* gas-phase DEA channel Ga(NCO) + e⁻ → Ga⁻ + NCO: CCSD(T)//ωB97X-D3(BJ) (remark: not checked against measurements; an atom's spin-orbit lowering may be too small) thermodynamic energy threshold E_thr at 0 K 4.40 eV
* gas-phase dissociative ionization e⁻ + IrMe(CO) → IrMe + CO⁺ + 2 e⁻: B2GP-PLYP-D3(BJ)//ωB97X-D3(BJ) (remark: not checked against measurements; includes a large, rough spin-orbit shift) thermodynamic energy threshold E_thr at 0 K 16.52 eV
* gas-phase electron-impact dissociative ionization e + GaH(NH2) → GaH⁺ + NH2 + 2e: CCSD(T)//ωB97X-D3(BJ) (remark: not checked against measurements) thermodynamic energy threshold E_thr at 0 K 10.66 eV
* the gas-phase dissociative ionization e⁻ + Nb(NtBu)Cl3 → Nb(NtBu)Cl2 + Cl⁺ + 2 e⁻: PBE0-D3(BJ)//ωB97X-D3(BJ) (remark: not checked against measurements) thermodynamic energy threshold E_thr at 0 K 17.54 eV
* gas-phase electron-impact dissociative ionization e + SiHBrI → SiHI⁺ + Br + 2e: B2GP-PLYP-D3(BJ)//ωB97X-D3(BJ) (remark: not checked against measurements) thermodynamic energy threshold E_thr at 0 K 11.32 eV
* gas-phase dissociative ionization e⁻ + SiH2(OMe2) → SiH2⁺ + Me2O + 2 e⁻: PBE0-D3(BJ)//ωB97X-D3(BJ) (remark: not checked against measurements) thermodynamic energy threshold E_thr at 0 K 9.80 eV
* gas-phase dissociative ionization e⁻ + SbCl2(OMe) → SbCl2 + OCH3⁺ (rearranged) + 2 e⁻: ωB97M-V//ωB97X-D3(BJ) (remark: not checked against measurements) thermodynamic energy threshold E_thr at 0 K 10.23 eV
* the gas-phase ion-pair formation e⁻ + iPr-fmd → (CH3)2CHNCHNC(CH3)2⁺ + H⁻ + e⁻, parent molecule: the neutral radical of the N,N'-diisopropylformamidinato ligand: ωB97M-V//ωB97X-D3(BJ) (remark: not checked against measurements) thermodynamic energy threshold E_thr at 0 K 8.73 eV
* the gas-phase dissociative ionization e⁻ + Zr(iPr)(OMe)3 → Zr(iPr)(OMe)2 + OCH3⁺ (rearranged) + 2 e⁻: ωB97M-V//ωB97X-D3(BJ) (remark: not checked against measurements) thermodynamic energy threshold E_thr at 0 K 12.21 eV
* gas-phase dissociative electron attachment e⁻ + Nb(OEt)2 → Nb(OEt) + OEt⁻: ωB97M-V//ωB97X-D3(BJ) (remark: not checked against measurements) thermodynamic energy threshold E_thr at 0 K 3.54 eV
* gas-phase dissociative electron attachment e⁻ + AlH2(OEt) → AlH2 + OEt⁻: B2GP-PLYP-D3(BJ)//ωB97X-D3(BJ) (remark: not checked against measurements) thermodynamic energy threshold E_thr at 0 K 3.35 eV
* gas-phase electron-impact dissociative ionization e + YCl3(AsH3) → YCl3⁺ + AsH3 + 2e: PBE0-D3(BJ)//ωB97X-D3(BJ) (remark: not checked against measurements) thermodynamic energy threshold E_thr at 0 K 11.16 eV
* the gas-phase dissociative ionization e⁻ + GaI → Ga⁺ + I + 2 e⁻: ωB97M-V//ωB97X-D3(BJ) (remark: not checked against measurements) thermodynamic energy threshold E_thr at 0 K 9.26 eV
* gas-phase dissociative ionization e⁻ + ZnCl2(OMe2) → ZnCl(OMe2) + Cl⁺ + 2 e⁻: r²SCAN-D4//ωB97X-D3(BJ) (remark: not checked against measurements) thermodynamic energy threshold E_thr at 0 K 17.62 eV
* gas-phase dissociative ionization e⁻ + MgCl(OEt) → Mg(OEt)⁺ + Cl + 2 e⁻: ωB97M-V//ωB97X-D3(BJ) (remark: not checked against measurements) thermodynamic energy threshold E_thr at 0 K 12.06 eV
* gas-phase dissociative electron attachment e⁻ + SiH3(NsBu2) → SiH2(NsBu2) + H⁻: B2GP-PLYP-D3(BJ)//ωB97X-D3(BJ) (remark: not checked against measurements) thermodynamic energy threshold E_thr at 0 K 3.17 eV
* the gas-phase dissociative ionization e⁻ + HfCl4(thf) → HfCl3(thf) + Cl⁺ + 2 e⁻, thf: tetrahydrofuran: r²SCAN-D4//ωB97X-D3(BJ) (remark: not checked against measurements) thermodynamic energy threshold E_thr at 0 K 18.19 eV
* the gas-phase ion-pair formation e⁻ + SnMe3(NCO) → SnMe2(NCO)⁺ + CH3⁻ + e⁻: ωB97M-V//ωB97X-D3(BJ) (remark: not checked against measurements) thermodynamic energy threshold E_thr at 0 K 9.87 eV
* electron-induced dipolar dissociation of gaseous SiBrI2 into I⁻ and SiBrI⁺: B2GP-PLYP-D3(BJ)//ωB97X-D3(BJ) (remark: not checked against measurements) thermodynamic energy threshold E_thr at 0 K 7.50 eV
* the gas-phase dissociative ionization e⁻ + Ti(MeCp)Br3 → TiBr3⁺ + MeCp + 2 e⁻: B2GP-PLYP-D3(BJ)//ωB97X-D3(BJ) (remark: not checked against measurements) thermodynamic energy threshold E_thr at 0 K 12.01 eV
* gas-phase dissociative electron attachment e⁻ + GeCl3(NMe2) → GeCl2(NMe2) + Cl⁻: ωB97M-V//ωB97X-D3(BJ) (remark: not checked against measurements) thermodynamic energy threshold E_thr at 0 K 0.20 eV
* dissociative electron attachment to gas-phase ReCl4 yielding Cl⁻ and ReCl3: ωB97M-V//ωB97X-D3(BJ) (remark: not checked against measurements) thermodynamic energy threshold E_thr at 0 K -0.39 eV
* gas-phase dissociative electron attachment e⁻ + MgCpBr → MgCp⁻ + Br: PBE0-D3(BJ)//ωB97X-D3(BJ) (remark: not checked against measurements) thermodynamic energy threshold E_thr at 0 K 3.29 eV
* gas-phase ion-pair formation e⁻ + GeCl2(NEtMe) → GeCl2⁻ + NEtMe⁺ (rearranged) + e⁻: PBE0-D3(BJ)//ωB97X-D3(BJ) (remark: not checked against measurements) thermodynamic energy threshold E_thr at 0 K 5.03 eV
* gas-phase dissociative electron attachment e⁻ + MoO2Cl(OEt) → MoO2Cl⁻ + OEt: ωB97M-V//ωB97X-D3(BJ) (remark: not checked against measurements; unsure, as CCSD(T) disagrees; a ground state's spin is unsure; a structure keeps a stray imaginary mode) thermodynamic energy threshold E_thr at 0 K 1.49 eV
* the gas-phase dissociative electron attachment e⁻ + SiF3(OAc) → SiF3 + OAc⁻: PBE0-D3(BJ)//ωB97X-D3(BJ) (remark: not checked against measurements) thermodynamic energy threshold E_thr at 0 K 2.05 eV
* gas-phase dissociative ionization e⁻ + SnMe(NH2)3 → SnMe(NH2)2⁺ + NH2 + 2 e⁻: PBE0-D3(BJ)//ωB97X-D3(BJ) (remark: not checked against measurements) thermodynamic energy threshold E_thr at 0 K 9.33 eV
* gas-phase dissociative ionization e⁻ + Se(NMe2)2 → Se(NMe2) + NMe2⁺ + 2 e⁻: r²SCAN-D4//ωB97X-D3(BJ) (remark: not checked against measurements; a ground state's spin is unsure; the ion is taken intact, though it has a lower isomer) thermodynamic energy threshold E_thr at 0 K 10.15 eV
* dissociative electron attachment to gas-phase CrO2Cl2 yielding Cl⁻ and CrO2Cl: r²SCAN-D4//ωB97X-D3(BJ) (remark: not checked against measurements; the double hybrid and the other functionals disagree) thermodynamic energy threshold E_thr at 0 K -0.16 eV
* gas-phase dissociative ionization e⁻ + MgCpH → MgCp⁺ + H + 2 e⁻: B2GP-PLYP-D3(BJ)//ωB97X-D3(BJ) (remark: not checked against measurements) thermodynamic energy threshold E_thr at 0 K 9.51 eV
* the gas-phase dissociative electron attachment e⁻ + Mo(NH3) → Mo⁻ + NH3: CCSD(T)//ωB97X-D3(BJ) (remark: not checked against measurements; a ground state's spin is unsure) thermodynamic energy threshold E_thr at 0 K -0.48 eV
* the gas-phase ion-pair formation e⁻ + GaHMeCl → GaMeCl⁺ + H⁻ + e⁻: CCSD(T)//ωB97X-D3(BJ) (remark: not checked against measurements) thermodynamic energy threshold E_thr at 0 K 9.63 eV